{"compound": "germanium", "system": "Pt_Ge, at the measured lattice, charge -2, atom: Ge with 1 Pt at 2.37 Å and 3 Ge at 2.42 to 2.46 Å, 2.4 Å from the defect", "method": "r2SCAN", "Bader charge of Ge (ground state) [e]": 0.19, "change in the Bader charge of Ge (from the perfect crystal) [e]": 0.19}